Task: estimate the r²SCAN-L result for the (100) surface plane of AgPd8Te2 in C2/m, no. 12 (13.8-Å-thick slab) (remark: doubtful: it includes the strain energy of another functional's geometry).
Answer: surface energy per unit area 0.51 J m-2

Task: estimate the vdW-DF3-opt1 result for the (110) surface plane of CuNi2Ti in P4/mmm, no. 123 (6.4-Å-thick slab) (remark: doubtful: it includes the strain energy of another functional's geometry).
Answer: surface energy per unit area 2.00 J m-2

Q: What does r²SCAN+SOC give for the (010) surface plane of Zn5PtY6 in Cmmm, no. 65 (22.3-Å-thick slab) (remark: doubtful: it includes the strain energy of another functional's geometry)?
A: The surface energy per unit area is 1.19 J m-2.

Task: estimate the PET-OMat-S (machine-learned potential) result for the (10-11) surface plane of Cu5Ag2 in R-3m, no. 166 (11.5-Å-thick slab).
Answer: surface energy per unit area 0.98 J m-2